Compound; System; Functional; Remark; Result
bare Ru(0001); "bis(acetylacetonato)dicarbonylruthenium adsorbed on a full inhibitor layer of butanethiol (bound by BuSH → C4H9S* + ½ H2; 5.7 per nm²), less one molecule per cell,, 1.57 nm² cell, gas at 10 Pa"; transition-state theory on r2SCAN+rVV10; "not checked against measurements; with estimated vibrations"; log10 of the equilibrium fractional coverage by the intact molecule, ignoring reactions (250 °C) -8.3
a-HfO₂ (6.7 OH/nm²); "HfCl4 adsorbed on a full inhibitor layer of phenylphosphonic acid (bound by PhPO3H2 + OH* → PC6H5O3* + H* + H2O; 3.3 per nm²), less one molecule per cell,, 1.19 nm² cell, gas at 10 Pa"; transition-state theory on optB88-vdW//r2SCAN+rVV10; "not checked against measurements; one patch of a glass that a learned potential made; with estimated vibrations"; log10 of the equilibrium fractional coverage by the intact molecule, ignoring reactions (250 °C) 0.0
a-SiO₂ (4.1 OH/nm²); reaction Co(CO)3(NO) → Co(CO)2(NO)* + CO, 1.45 nm² cell, gas at 10 Pa; transition-state theory on optB88-vdW//r2SCAN+rVV10; "r2SCAN+rVV10 missed its lab check on sticking probabilities; one patch of a glass that a learned potential made; the slab has a lower form"; "log10 of the net rate per site in s⁻¹, ignoring competing reactions (150 °C) -6.6; log10 of the net rate per site in s⁻¹, ignoring competing reactions (250 °C) -5.2; log10 of the net rate per site in s⁻¹, ignoring competing reactions (350 °C) -4.3; log10 of the net rate per site in s⁻¹, ignoring competing reactions (450 °C) -3.5"
bare Cu(111); "reaction [C5H7O2]* + Ru(chd)(CO)3 → [C5H7O2]Ru(chd)(CO)2* + CO (Ru(chd)(CO)3 = tricarbonyl(1,3-cyclohexadiene)ruthenium) at a full inhibitor layer of acetylacetone (enol) (bound by Hacac → C5H7O2* + ½ H2; 2.7 per nm²), less one molecule per cell,, 1.48 nm² cell"; optB88-vdW//r2SCAN+rVV10; not checked against measurements; "reaction energy (from the separated reactants to the adsorbed products) -0.04 eV; reaction energy (from the separated reactants to the separated products) 0.58 eV"
pristine TiN(100); "reaction [C7H8N]* + MoO2Cl2 → Cl* + [C7H8N]MoO2Cl at a full inhibitor layer of p-toluidine (bound by toluidine → C7H8N* + ½ H2; 5.6 per nm²), less one molecule per cell,, 1.78 nm² cell"; r2SCAN+rVV10; "not checked against measurements; from a constrained structure, not a true saddle; the top may be a constrained point on the way into the layer"; transition-state energy (relative to the separated reactants) 1.36 eV
W(110) surface covered by half a monolayer of oxygen on triply coordinated sites in a (2×1) pattern; "reaction [C4H9S]* + MoCl5 → Cl* + [C4H9S]MoCl4 at a full inhibitor layer of butanethiol (bound by BuSH → C4H9S* + ½ H2; 5.3 per nm²), 1.70 nm² cell, gas at 10 Pa"; transition-state theory on r2SCAN+rVV10; "not checked against measurements; a higher saddle may lie on the way; an inhibitor lifts off the surface, over an unknown barrier; each molecule is taken to wait as the bound ion; from a constrained structure, not a true saddle; the adsorbed precursor is ionized, so this holds only at about one per cell; with estimated vibrations"; "log10 of the net rate per site in s⁻¹, ignoring competing reactions (250 °C) -2.9; log10 of the net rate per site in s⁻¹, ignoring competing reactions (400 °C) -2.1; log10 of the net rate per site in s⁻¹, ignoring competing reactions (550 °C) -1.8"
amorphous MoO₃ with 4.1 OH/nm² (model of the native oxide on Mo); "H2O adsorbed on a full inhibitor layer of acetic acid (bound by AcOH + OH* → C2H3O2* + H2O; 4.1 per nm²), 1.46 nm² cell"; transition-state theory on ωB97M-V//r2SCAN+rVV10; "r2SCAN+rVV10 missed its lab check on layers' densities and losses; one patch of a glass that a learned potential made"; "Arrhenius activation energy of molecular desorption (250 °C) 0.31 eV; log10 of the rate constant of molecular desorption in s⁻¹ (150 °C) 11.3; log10 of the rate constant of molecular desorption in s⁻¹ (250 °C) 12.0; log10 of the rate constant of molecular desorption in s⁻¹ (350 °C) 12.5; log10 of the rate constant of molecular desorption in s⁻¹ (450 °C) 12.8"